Computed values

1. monoclinic HfO2 (P21/c), Ba on Hf's site next to Sn on Hf's site: HSE (remark: the host may rearrange around Ba_Hf–Sn_Hf(+1); a lower state of Ba_Hf–Sn_Hf(+1) may be missing; the host may rearrange around Ba_Hf(+1); a lower state of Ba_Hf(+1) may be missing) binding energy ((Ba_{Hf}–Sn_{Hf}) (q = +1) from Ba_{Hf} (q = +1) + Sn_{Hf} (q = 0), positive if bound) 0.60 eV
2. Ca0.492La0.508 (Fm-3m, no. 225), randomly mixed alloy: r²SCAN volume 40.0 Å³/atom
3. diamond cubic Si (Fd-3m, no. 227), (Co_{i} + Ge_{Si}) complex: HSE binding energy ((Ge_{Si}–Co_{i}) (q = +1) from Ge_{Si} (q = 0) + Co_{i} (q = +1), positive if bound) -0.01 eV
4. Mn6Ga2C (P4/mmm), (101) surface, ending in half a plane of Mn over MnGa: r²SCAN surface formation energy 1.78 J/m^2
5. nickel silicide Ni7Si8 (P2/m, no. 10), (1 0 0) slab, terminated by Ni over Ni and Si: r²SCAN E_vac − EF 4.58 eV
6. BaYAgSe2S (Cmcm), (001) surface, ending in half a plane of BaAgS over Se: r2SCAN+rVV10 height of occupied surface states above the valence-band maximum (VBM) 0.15 eV, directionally averaged tensile surface stress 0.0 N/m
7. C19H20O (Cmc21, no. 36), point defect F_{O}: HSE E(+/0) - E_VBM 0.94 eV, E_CBM - E(+/0) 3.44 eV
8. AuLaBaTeSe2 (Cmcm, no. 63), point defect K_{Ba}, in the growth environment that most promotes this defect: r2SCAN+rVV10 with HSE06 band edges formation energy for EF in the middle of the band gap -0.18 eV
9. magnesium cadmium sulfide MgCd2S3 (Imm2, no. 44), point defect S_{i}: r2SCAN with HSE06 band edges unpaired-electron count n_unp at a net charge of +1 1, unpaired-electron count n_unp at a net charge of 0 0.00
10. Mg3CaSiN4 (I41/a, no. 88), point defect Sm_{Ca}: r2SCAN with HSE06 band edges (remark: further charges may be stable) luminescence band width at room temperature for capture of a hole by the defect with charge 0 0.51 eV
11. CaPtGa intermetallic (Pnma, no. 62), (1 0 1) slab, terminated by Ca2Pt over Ga: r²SCAN directionally averaged tensile surface stress 0.6 N/m
12. Dy2OS2 (P21/c, no. 14), point defect N_{S}, 4e (0.42, 0.22, 0.47): HSE (remark: 4f levels left out) E(3+/2+) - E_VBM 0.26 eV, E_CBM - E(3+/2+) 3.29 eV, E(2+/+) - E_VBM 0.42 eV, E_CBM - E(2+/+) 3.12 eV, E(+/-) - E_VBM 1.52 eV, E_CBM - E(+/-) 2.03 eV
13. hexagonal La2O3, Sb interstitial migration, -1 charge state: r²SCAN energy barrier for migration within the (0 0 1) plane 0.23 eV, upper limit of the migration energy for three-dimensional diffusion 1.57 eV
14. La6FeCoIn2 intermetallic (I4mm, no. 107), (1 0 1) slab, terminated by Co over La3In and Fe and, on the other side, terminated by La3In over Fe: r²SCAN mean E_surf 0.82 J/m^2, azimuthally averaged mean surface stress (tensile > 0) 0.2 N/m
15. (1 1 0) rock-salt ScSb surface (Fm-3m, no. 225), terminated by a half layer of ScSb over ScSb: r2SCAN+rVV10 surface formation energy 1.09 J/m^2
16. CdCu2SiTeSe3 (Cm, no. 8), point defect V_{Te}: r2SCAN with HSE06 band edges E(2+/0) - E_VBM 0.12 eV, E_CBM - E(2+/0) 1.25 eV, E(0/-) - E_VBM 1.26 eV, E_CBM - E(0/-) 0.11 eV
17. (10-11) 14H-SiC surface, terminated by SiC (out of Si3C3) over Si, C (out of SiC), Si (out of SiC), C, Si2C2 (out of Si3C3), Si, SiC, C, Si, C, SiC2 (out of Si2C2) and Si3C3: r²SCAN E_vac − EF 4.66 eV [experiment: SiC (phase not stated): work function 3.5 eV (thermionic emission)]
18. (10-14) calcite-type MnCO3 surface, terminated by O over MnCO: r2SCAN+U magnetization integrated within the sphere around each topmost Mn atom 4.20 μ_B
19. yttrium scandium chromium sulfide Y2ScCrS6 (P21/c, no. 14), (0 1 0) slab, terminated by S over S and Y, from the bulk band edges: r²SCAN VBM depth below vacuum 6.12 eV
20. (1 1 0) rock-salt BiSc surface (Fm-3m, no. 225), terminated by BiSc over BiSc: r2SCAN+rVV10 Δz of surface Sc (positive away from the slab center) -0.24 Å, Δz of surface Bi (positive away from the slab center) 0.24 Å
21. hafnium zirconium oxide HfZrO4 (P-1, no. 2), point defect V_{O}, site multiplicity 2, Wyckoff letter i, coordinates 0.43, 0.17, 0.34: r2SCAN with HSE06 band edges (remark: further charges may be stable) luminescence band width at room temperature for capture of a hole by the defect with charge +1 0.64 eV
22. (0 1 0) AgTe2Se4 surface (P-1, no. 2), terminated by a half layer of Te over Se: r2SCAN+rVV10 E_vac − EF 5.06 eV
23. NiSbF (Pmmn), (010) surface, ending in half a plane of NiSbF over NiSbF: r²SCAN surface formation energy 0.39 J/m^2
24. mercury phosphide HgP2 (P43212, no. 96), point defect N_{P}, 8b site (0.02, 0.02, 0.63): HSE (remark: further charges may be stable) E(0/2-) - E_VBM 1.75 eV, E_CBM - E(0/2-) 0.07 eV